- LiPbLuO4 in Cmc21: r²SCAN mass density 8.95 g/cm^3, atomization energy per atom 5.08 eV atom⁻¹
- BaLa2NiO5 in Immm: r2SCAN+U net magnetization 0.00 Bohr magnetons per atom
- Au4In3Pb3 in P3m1: r²SCAN enthalpy of formation -0.19 eV atom⁻¹
- SiHBr3·H2O in P1: r2SCAN+D4 mean atomic volume 21.2 Å3/atom
- Ba3Sc4F18 in R3, no spin: r²SCAN mass density 4.19 g/cm^3, atomization energy per atom 5.76 eV atom⁻¹
- Ca2LaCu6 in P6/mmm: r²SCAN bulk modulus K 61 GPa
- EuTa3Se6 in P6322: r²SCAN mass density 8.02 g/cm^3, formation energy with respect to competing phases -43 meV atom⁻¹, atomization energy per atom 5.35 eV atom⁻¹, electronic DOS g(E_F) 0.53 per eV per atom
- Cr2TiO5 in Cc: r2SCAN+rVV10 mass density 4.78 g/cm^3, formation energy with respect to competing phases 18 meV atom⁻¹, atomization energy per atom 6.14 eV atom⁻¹
- sodium fluoroborate (NaBF4) in Pmn2_1: r²SCAN mass density 2.58 g/cm^3, atomization energy per atom 4.97 eV atom⁻¹ [experimental value: NaBF4 (orthorhombic, Cmcm): density 2.47 g/cm³]
- PbSc2O4 in Cmcm: r2SCAN+rVV10 mean atomic volume 12.8 Å3/atom
- V2SiO4 in Pmma: r2SCAN+U mean atomic volume 10.6 Å3/atom
- AgScSe2 in R3m: PBE net magnetization 0.00 Bohr magnetons per atom
- manganese orthovanadate (Mn3V2O8) in C2/m: r2SCAN+U net magnetization 1.15 Bohr magnetons per atom
- LiPt2Ga4 in P4/mmm: r²SCAN modulus of rigidity 30.5 GPa, Young's modulus of elasticity 84 GPa
- LiCo4GaSe6 in P6_3: r²SCAN enthalpy of formation -0.53 eV atom⁻¹
- HfZrBr4 in Pmn2_1: r2SCAN+rVV10 calculated band gap 0.67 eV
- TlAg2BS3 in Pmmn: HSE06 calculated band gap 2.31 eV
- Ba5SrO2(CO4)2 in P1: r²SCAN enthalpy of formation -2.54 eV atom⁻¹
- GdPdGa2 in Cmcm: r²SCAN largest atom-resolved magnetic moment 7.11 μ_B, magnetisation μ_0M 1.15 T, Fermi-level spin polarization magnitude 30 %, energy of the lowest non-ferromagnetic order relative to the ferromagnetic state 3 meV per magnetic atom
- PbSnO2 in Pc: r2SCAN+rVV10 mean atomic volume 19.2 Å3/atom
- Rb2NiMnBr6 in Fm-3m: r2SCAN+U+rVV10 net magnetization 0.30 Bohr magnetons per atom
- BaSrCe2O6 in R3: r²SCAN modulus of rigidity 36 GPa, Young's modulus of elasticity 95 GPa
- CdHfTeO6 in P321: r2SCANh mean atomic volume 12.4 Å3/atom
- orthorhombic potassium cadmium fluoride: HSE06 calculated band gap 5.42 eV